## orthorhombic niobium tungsten silicide NbW2Si6 [C222]
DFT (PBEsol) results
electrical resistivity at 300 K: 33.0 uOhm cm

## cubic Ti3Cu intermetallic [Pm-3n], on the lattice of Ti3Pd
r2SCAN meta-GGA results
electrical resistivity at 300 K: 57.4 uOhm cm

## CaPtIn5 [P4/mmm]
DFT (PBEsol) results
electrical resistivity at 300 K: 14.0 uOhm cm

## rhombohedral ClLa2N [R-3m]
r2SCAN meta-GGA results
electrical resistivity at 300 K: 38.1 uOhm cm

## orthorhombic ZrAuZnSn intermetallic [Pmmm]
DFT (PBEsol) results
electrical resistivity at 300 K: 20.7 uOhm cm

## hexagonal ordered W0.4Mo0.6N [P-6m2]
DFT (PBEsol) results
remark: doubtful
electrical resistivity at 300 K: 25.7 uOhm cm

## BaAgGe3 [I4mm]
r2SCAN meta-GGA results
electrical resistivity at 300 K: 20.1 uOhm cm

## orthorhombic NbRuIrMo intermetallic [Pmmm], on the lattice of NbRuIrCo
DFT (PBEsol) results
electrical resistivity at 300 K: 9.6 uOhm cm

## tetragonal rhodium copper silicide Rh2CuSi [P4/mmm]
DFT (PBEsol) results
electrical resistivity at 300 K: 7.9 uOhm cm

## tetragonal hafnium gallium selenide HfGaSe [P4/nmm]
DFT (PBEsol) results
electrical resistivity at 300 K: 25.6 uOhm cm

## Zr5VC2N4 [P-6m2]
DFT (PBEsol) results
electrical resistivity at 300 K: 35.0 uOhm cm

## BaZnGa [P-6m2]
r2SCAN meta-GGA results
remark: doubtful: two programs disagree under PBEsol
electrical resistivity at 300 K: 47.9 uOhm cm

## hexagonal yttrium hafnium boride YHfB4 [P6/mmm], 2 + 2 superlattice
DFT (PBEsol) results
electrical resistivity at 300 K: 13.0 uOhm cm

## rhombohedral indium silicide InSi2 [R-3m]
r2SCAN meta-GGA results
electrical resistivity at 300 K: 22.1 uOhm cm

## tetragonal TiPt2Ag intermetallic [I4/mmm]
r2SCAN meta-GGA results
electrical resistivity at 300 K: 10.5 uOhm cm

## tetragonal Ni6SbSi [P4/mmm]
DFT (PBEsol) results
electrical resistivity at 300 K: 21.4 uOhm cm